First-principles data

We ran DFT-r2SCAN on Mn2 Ni2 Sb1 Si1 (I-42d) and found that its highest magnetic moment on any atom is 3.58 μ_B, its magnetisation μ0M is 0.92 T, its modulus of the electron spin polarization P(EF) is 39 % and its energy by which FM order is favored over the best competing order is 180.4 meV per magnetic atom.
When Li2RuWO6 (P1) is calculated with r²SCAN+U, the highest magnetic moment on any atom is 1.03 μ_B, the magnetisation μ0M is 0.00 T and the energy by which FM order is favored over the best competing order is -1.7 meV per magnetic atom.
We ran DFT-r2SCAN on O3 Ru1 Tl1 (R-3) and found that its highest magnetic moment on any atom is 1.35 μ_B, its magnetisation μ0M is 0.00 T and its energy by which FM order is favored over the best competing order is -253 meV per magnetic atom.
We ran DFT-r2SCAN on Ba3 Mn3 O7 (C2/c) and found that its highest magnetic moment on any atom is 3.02 μ_B, its magnetisation μ0M is 0.00 T and its energy by which FM order is favored over the best competing order is -96.7 meV per magnetic atom.